Computed values

At the PBEsol on HSE06 geometries level, a pair made of a F atom occupying a N lattice site and a Ga monovacancy in GaN (charge 0, spin 1/2, about C1 symmetry, nucleus: Ga with 4 N at 1.94 to 1.95 Å, 4.74 Å from the atom with the most spin) shows a quadrupole coupling eQVzz/h of ⁶⁹Ga of 1.75 MHz and a net spin on the atom (in its Voronoi cell) of 0.003 electrons.